Calculated properties

## Cu2GaAlO4 [P-3m1], (10-10) surface, 5.0 Å film
PBEsol results
avg. NN distance r$_{NN}$: 1.850 angstrom
slab thickness between the outermost nuclei: 4.295 angstrom
shortest interatomic distance: 1.820 angstrom

## AuCu3Sn4 [P-3m1], (10-10) surface, 3.6 Å film
PBE+D3(BJ) results
remark: doubtful: it includes the strain energy of another functional's geometry
surface formation energy: 1.07 J/m²

## PbSb2O6-type strontium metaantimonate, neutral interstitial lithium atom, 27-atom supercell, referenced to the pure elements
PBEsol results
defect formation energy: -0.76 eV

## ordered Mg$_{0.25}$Cd$_{0.25}$Zn$_{0.5}$O [P3m1], (11$\bar{2}$0) slab, 6.6 Å thin film
PBEsol results
IP: 5.94 eV

## Ga$_2$FeWGe$_2$ [P$\bar{4}$m2]
LDA results
computed VBM–CBM gap: 0.00 eV

## ordered Sc$_{0.25}$In$_{0.5}$Al$_{0.25}$N [Cmmm]
PBE results
computed VBM–CBM gap: 0.81 eV

## Sc$_4$YN$_5$ [Immm]
PBE results
formation energy per atom: -1.84 eV per atom

## ZnCdMgO$_3$ [Cmc2$_1$], nitrogen at the oxygen position (next to 1 Cd, 1 Mg and 2 Zn), doped with 16.7% nitrogen
PBE results
remark: doubtful
maximum site-projected spin moment: 0.492 μB